First-principles data

compound & space group & system & functional & remark & result \\
\hline
sapphire (Al$_{2}$O$_{3}$) & - & sodium dopant on an aluminum site, charge -1, spin 1/2, about C1 symmetry, nucleus: O with 3 Al at 1.87 to 1.96 Å and 1 Na at 2.10 Å, with the most spin & HSE06 & - & isotropic ¹⁷O hyperfine coupling a -50.4 MHz; axial ¹⁷O hyperfine coupling b (A∥ = a + 2b) -104 MHz; quadrupole coupling eQVzz/h of ¹⁷O -10.7 MHz; field-gradient asymmetry η 0.22; net spin on the atom (in its Voronoi cell) 0.642 electrons; net s spin on the atom (in its PAW sphere) 0.011 electrons \\
m-HfO$_{2}$ & - & pair made of a sulfur dopant on an oxygen site and an yttrium dopant on a hafnium site, charge 0, spin 1/2, on the O site with 3 Hf at a mean 2.08 Å, about C1 symmetry, nucleus: O with 3 Hf at 2.11 to 2.24 Å and 1 Y at 2.32 Å, 2.92 Å from the atom with the most spin & PBEsol on HSE06 geometries & this charge is never the stable one & isotropic ¹⁷O hyperfine coupling a -10.4 MHz; axial ¹⁷O hyperfine coupling b (A∥ = a + 2b) -6.44 MHz; quadrupole coupling eQVzz/h of ¹⁷O 0.50 MHz; net spin on the atom (in its Voronoi cell) 0.045 electrons \\
m-ZrO$_{2}$ & - & pair made of a nitrogen dopant on an oxygen site and an yttrium dopant on a zirconium site, charge -1, spin 1/2, on the O site with 4 Zr at a mean 2.21 Å, about C1 symmetry, nucleus: O with 2 Zr at 2.01 to 2.10 Å and 1 Y at 2.18 Å, 2.68 Å from the atom with the most spin & r2SCAN on HSE06 geometries & this charge is never the stable one; in a test radical the isotropic part was over 25% off the all-electron value & isotropic ¹⁷O hyperfine coupling a -8.75 MHz; axial ¹⁷O hyperfine coupling b (A∥ = a + 2b) -5.33 MHz \\
β-Ga2O3 & C2/m & Zn on Ga's site next to Zr on Ga's site, charge +1, spin 1/2, on the Ga site with 4 O at a mean 1.84 Å and the Ga site with 6 O at a mean 2.00 Å, about C1 symmetry, nucleus: O with 2 Ga at 1.90 to 2.02 Å and 1 Zn at 1.98 Å, with the most spin & PBEsol on HSE06 geometries & - & isotropic ¹⁷O hyperfine coupling a -38.5 MHz; axial ¹⁷O hyperfine coupling b (A∥ = a + 2b) -77.5 MHz; quadrupole coupling eQVzz/h of ¹⁷O -4.56 MHz; net spin on the atom (in its Voronoi cell) 0.501 electrons \\
cubic Y$_{2}$O$_{3}$ & - & pair made of a calcium dopant on an yttrium site and a silicon dopant on an yttrium site, charge -1, spin 1/2, on the Y site with 6 O at a mean 2.28 Å and the Y site with 6 O at a mean 2.28 Å, about C1 symmetry, nucleus: O with 1 Si at 1.66 Å and 3 Y at 2.52 to 2.68 Å, 2.66 Å from the atom with the most spin & PBEsol on HSE06 geometries & this charge is never the stable one & isotropic ¹⁷O hyperfine coupling a -32.9 MHz; axial ¹⁷O hyperfine coupling b (A∥ = a + 2b) -1.39 MHz; quadrupole coupling eQVzz/h of ¹⁷O -3.72 MHz; net spin on the atom (in its Voronoi cell) 0.045 electrons \\
ZrHfO$_{4}$ & Pc & pair made of a carbon dopant on an oxygen site and an yttrium dopant on a hafnium site, polar orthorhombic phase, Hf and Zr in alternate (001) planes, charge 0, spin 1/2, on the O site with 2 Hf and 2 Zr at a mean 2.19 Å, about C1 symmetry, nucleus: O with 2 Zr at 2.10 to 2.17 Å, 1 Hf at 2.18 Å and 1 Y at 2.23 Å, 2.89 Å from the atom with the most spin & r2SCAN on HSE06 geometries & this charge is never the stable one; in a test radical the isotropic part was over 25% off the all-electron value & isotropic ¹⁷O hyperfine coupling a -6.90 MHz; axial ¹⁷O hyperfine coupling b (A∥ = a + 2b) -2.36 MHz \\
anatase TiO2 & I41/amd & Al on Ti's site next to N on O's site, charge +1, spin 1/2, about Cs symmetry, nucleus: O with 1 N at 1.33 Å and 2 Ti at 2.02 to 2.16 Å, 1.33 Å from the atom with the most spin & HSE06 & - & isotropic ¹⁷O hyperfine coupling a -32.3 MHz; axial ¹⁷O hyperfine coupling b (A∥ = a + 2b) -52.8 MHz; quadrupole coupling eQVzz/h of ¹⁷O -9.80 MHz; field-gradient asymmetry η 0.14; net spin on the atom (in its Voronoi cell) 0.292 electrons; net s spin on the atom (in its PAW sphere) 0.006 electrons \\
alpha-quartz GeO$_{2}$ & P3$_{1}$21 & pair made of a nitrogen dopant on an oxygen site and a nitrogen dopant on an oxygen site, charge +1, spin 1/2, about C1 symmetry, nucleus: O with 2 Ge at 1.72 to 1.75 Å, 3.66 Å from the atom with the most spin & HSE06 & - & isotropic ¹⁷O hyperfine coupling a -4.16 MHz; axial ¹⁷O hyperfine coupling b (A∥ = a + 2b) -1.67 MHz; quadrupole coupling eQVzz/h of ¹⁷O -7.78 MHz; field-gradient asymmetry η 0.52; net spin on the atom (in its Voronoi cell) 0.009 electrons; net s spin on the atom (in its PAW sphere) 0.001 electrons \\
rutile SnO2 & P42/mnm & Ag on Sn's site, charge 0, spin 1/2, about C2h symmetry, nucleus: O with 2 Sn at 2.02 Å and 1 Ag at 2.17 Å, 2.17 Å from the atom with the most spin, mean of 2 alike & PBEsol on HSE06 geometries & - & isotropic ¹⁷O hyperfine coupling a -58.9 MHz; axial ¹⁷O hyperfine coupling b (A∥ = a + 2b) -34.1 MHz; quadrupole coupling eQVzz/h of ¹⁷O 7.65 MHz; net spin on the atom (in its Voronoi cell) 0.220 electrons \\
ZnO & - & pair made of a nitrogen dopant on an oxygen site and a sodium dopant on a zinc site, charge -1, spin 1/2, about C3v symmetry, nucleus: O with 4 Zn at 1.96 to 1.99 Å, 3.29 Å from the atom with the most spin, mean of 6 alike & r2SCAN on HSE06 geometries & in a test radical the isotropic part was over 25% off the all-electron value & isotropic ¹⁷O hyperfine coupling a 1.98 MHz; axial ¹⁷O hyperfine coupling b (A∥ = a + 2b) -0.23 MHz \\
MgO & - & pair made of a nitrogen dopant on an oxygen site and a nitrogen dopant on an oxygen site, charge +3, spin 1/2, about C2v symmetry, nucleus: O with 6 Mg at 1.91 to 2.18 Å, 3.03 Å from the atom with the most spin, mean of 2 alike & r2SCAN on HSE06 geometries & in a test radical the isotropic part was over 25% off the all-electron value & isotropic ¹⁷O hyperfine coupling a -1.89 MHz; axial ¹⁷O hyperfine coupling b (A∥ = a + 2b) -1.18 MHz \\
alpha-quartz SiO2 & P3221 & Ag on Si's site, charge +1, spin 1, about C1 symmetry, nucleus: O with 1 Si at 1.70 Å and 1 Ag at 2.23 Å, with the most spin & DD-PBE0 on HSE06 geometries & a lower, rearranged state exists; may be spin-contaminated & isotropic ¹⁷O hyperfine coupling a -37.8 MHz; axial ¹⁷O hyperfine coupling b (A∥ = a + 2b) -68.2 MHz; quadrupole coupling eQVzz/h of ¹⁷O -15.1 MHz; net spin on the atom (in its Voronoi cell) 0.960 electrons \\